Within DFT (PBEsol), Sb substituting for Ge (next to 5 Se and 1 Te) in Sn3Ge3Se5Te (Cm) (16.7% Sb) is found to have a unit cell dimension a of 18.31 angstrom, a b of 4.086 angstrom, a c of 8.413 angstrom, a mean distance between the dopant and its 6 nearest neighbours of 2.924 angstrom and a change in average atomic volume of 1.371 %. A (010) slab of Hf1 N5 Sc4 (Immm, #71) (8.9 Å film) was studied in DFT (PBEsol) (remark: doubtful), where its work function Φ equals 2.6 eV. Within HSE06 hybrid DFT, a (001) slab of As1 Mn1 Se1 (P2_1/c, #14) (8.0 Å film) is found to have a magnetization M of 0.9 μB/atom. A (11-20) slab of ordered Mg0.4Cd0.6S0.2Se0.8 (R3m, #160) (4.2 Å film) was studied in HSE06 hybrid DFT, where its electron affinity equals 3.3 eV. A neutral barium-site vacancy (V_Ba) in Au4 Ba1 Pd2 (I4/mmm, #139) (28-atom cell, from the pure elements) was studied in DFT (PBEsol) (remark: doubtful: two programs disagree under PBEsol), where its energy of formation equals 3.9 eV. Cl1 H1 Sc1 (R-3m, #166) was studied in N12, where its calculated electronic band gap equals 0.0 eV. A neutral titanium-site vacancy (V_Ti) (11-fold site) in As2 Au1 Ti6 (P31m, #157) (27-atom cell) was studied in r2SCAN meta-GGA (remark: doubtful: a label or description may not fit the structure that was computed), where its average DOS within approximately ±0.4 eV of the Fermi level equals 0.841 states/eV per atom. A (110) slab of Co1 Mo1 Si1 (F-43m, #216) (7.8 Å film) was studied in DFT (PBEsol), where its mean nearest-neighbour distance equals 2.300 angstrom, its film thickness t from the outermost nuclear positions equals 6.049 angstrom and its min. internuclear distance equals 2.242 angstrom. A two-dimensional crystal of Ge1 Sb1 Te3 (R-3, #148) (2 layers) was studied in r2SCAN+D3(BJ)-ATM, where its calculated electronic band gap equals 0.7 eV. Within HISS, S1 Se1 Si1 (P2_1/c, #14) is found to have a calculated electronic band gap of 4.3 eV. Within r2SCAN+SOC, a (100) slab of Ba6 In1 Mg2 (Fmmm, #69) (6.1 Å film) is found to have a calculated electronic band gap of 0.0 eV. Within HSE06 hybrid DFT, a (100) slab of Ag2 Ca1 Ge1 Si1 (I4mm, #107) (6.4 Å film) is found to have a calculated electronic band gap of 0.0 eV.